Mg₂ZnO₃ (Immm) by PBEsol => calculated band gap Eg 2.79 eV